Calculated properties

We ran r²SCAN+rVV10 on Sr6GaN5 in P63/mcm and found that its mass per unit volume is 4.47 g/cc, its E_compound − E_competing phases is -12 meV/atom and its cohesive energy per atom is 4.04 eV atom⁻¹.
When NaTeF5 in Pnma is calculated with r²SCAN+rVV10, the mass per unit volume is 3.97 g/cc, the E_compound − E_competing phases is -40 meV/atom and the cohesive energy per atom is 3.70 eV atom⁻¹.
We ran r2SCAN on Ca3ScPd4 in Pmmm and found that its mass per unit volume is 5.92 g/cc, its E_compound − E_competing phases is 0 meV/atom, its cohesive energy per atom is 4.07 eV atom⁻¹ and its Fermi-level density of states is 0.37 per eV per atom.
When Sr3(AsO4)2 in R-3m is calculated with r²SCAN+rVV10, the mass per unit volume is 5.04 g/cc, the E_compound − E_competing phases is -174 meV/atom and the cohesive energy per atom is 5.26 eV atom⁻¹.
When tetragonal C4 Nb4 Ti1 in I4/m is calculated with r2SCAN, the mass per unit volume is 7.03 g/cc, the E_compound − E_competing phases is 18 meV/atom, the cohesive energy per atom is 7.50 eV atom⁻¹ and the Fermi-level density of states is 0.42 per eV per atom.
We ran r2SCAN on monoclinic Cd1 Mg2 O6 W1 in P2_1 and found that its mass per unit volume is 6.77 g/cc, its E_compound − E_competing phases is 51 meV/atom and its cohesive energy per atom is 5.34 eV atom⁻¹.
When CaF2 in Fm-3m is calculated with r2SCAN, the mass per unit volume is 3.22 g/cc, the E_compound − E_competing phases is -1359 meV/atom and the cohesive energy per atom is 5.53 eV atom⁻¹. In the lab, CaF2 (Fm-3m) shows a density of 3.2 g/cm³ (fluorite) and a cohesive energy of 370 kcal/mol, or 5.35 eV per atom (total bonding energy per mole of formula units).
We ran r2SCAN on monoclinic C3 O1 Zr4 in C2/m and found that its mass per unit volume is 6.73 g/cc, its E_compound − E_competing phases is 6 meV/atom, its cohesive energy per atom is 7.58 eV atom⁻¹ and its Fermi-level density of states is 0.25 per eV per atom.
When cubic Cr2 Hf1 in Fd-3m is calculated with r²SCAN+rVV10, the mass per unit volume is 10.78 g/cc, the E_compound − E_competing phases is 79 meV/atom, the cohesive energy per atom is 4.65 eV atom⁻¹ and the Fermi-level density of states is 0.49 per eV per atom. Measurements on Cr2 Hf1 (C14, P63/mmc) find a density of 10.2 g/cm³.
We ran r²SCAN+rVV10 on orthorhombic Cu3 Ga1 Te4 in Pmn2_1 and found that its mass per unit volume is 6.23 g/cc, its E_compound − E_competing phases is 16 meV/atom, its cohesive energy per atom is 3.34 eV atom⁻¹ and its Fermi-level density of states is 0.55 per eV per atom.
We ran r2SCAN on tetragonal C4 Hf4 Zr1 in I4/m and found that its mass per unit volume is 11.21 g/cc, its E_compound − E_competing phases is 28 meV/atom, its cohesive energy per atom is 7.87 eV atom⁻¹ and its Fermi-level density of states is 0.21 per eV per atom.
We ran r2SCAN on rhombohedral Al4 La1 O12 Pr3 in R32 and found that its mass per unit volume is 6.63 g/cc and its E_compound − E_competing phases is 1 meV/atom.